{"compound": "lone indium atom on a free-standing one-layer 1H-MoS2 membrane with a top-side S vacancy dimer", "system": "TS for passing through the sheet", "method": "r²SCAN+rVV10", "height relative to the layer mid-plane (negative below) [Å]": 0.59, "Q_B(In) [e]": 0.51, "Hirshfeld atomic spin moment, In [μB]": 0.03, "total magnetic moment [μB]": 1, "nearest-neighbour In–S distance [Å]": 2.58, "nearest-neighbour In–Mo distance [Å]": 2.60}
{"compound": "one molybdenum atom on a suspended hexagonal BN single layer with one nitrogen monovacancy", "system": "adsorption site on approach from below", "method": "r²SCAN+rVV10", "remark": "this method missed its lab check", "height relative to the layer mid-plane (negative below) [Å]": -1.75}
{"compound": "single Al atom on freestanding 1H-MoTe2 monolayer with one Te vacancy in the top Te layer", "system": "adsorption site on approach from below", "method": "r²SCAN+rVV10", "remark": "this method missed its lab check", "height relative to the layer mid-plane (negative below) [Å]": -3.68}
{"compound": "one Ta atom on free-standing monolayer InSe with one Se vacancy in the upper face", "system": "at its deepest site", "method": "r²SCAN+rVV10", "remark": "a lower state that displaces an atom of the sheet isn't counted", "height relative to the layer mid-plane (negative below) [Å]": 1.19, "Q_B(Ta) [e]": 0.88, "Hirshfeld atomic spin moment, Ta [μB]": 0.66, "total magnetic moment [μB]": 1, "nearest-neighbour Ta–In distance [Å]": 2.64, "nearest-neighbour Ta–Se distance [Å]": 2.75}
{"compound": "one Ag atom on free-standing monolayer 1H-MoS2 with a vacancy of one Mo and three of its S neighbours (cut from the upper face)", "system": "where it lands from below", "method": "r²SCAN+rVV10", "remark": "this method missed its lab check", "height relative to the layer mid-plane (negative below) [Å]": -2.08}
{"compound": "Pd adatom on free-standing O-doped 1H-TaS2 monolayer (one upper-face S replaced by O)", "system": "TS for passing through the sheet", "method": "rev-vdW-DF2", "height relative to the layer mid-plane (negative below) [Å]": 0.43, "Q_B(Pd) [e]": -0.19, "Hirshfeld atomic spin moment, Pd [μB]": 0.00, "total magnetic moment [μB]": 0, "nearest-neighbour Pd–S distance [Å]": 2.33, "nearest-neighbour Pd–Ta distance [Å]": 2.60}
{"compound": "one Nb atom on free-standing monolayer 1H-WSe2 with one W vacancy", "system": "where it lands from below", "method": "r²SCAN+rVV10", "remark": "this method missed its lab check", "height relative to the layer mid-plane (negative below) [Å]": -2.46}
{"compound": "Mo adatom on free-standing O-doped 1H-MoSe2 monolayer (one upper-face Se replaced by O)", "system": "as adsorbed, incident from above", "method": "r²SCAN+rVV10", "remark": "this method missed its lab check", "height relative to the layer mid-plane (negative below) [Å]": 2.27}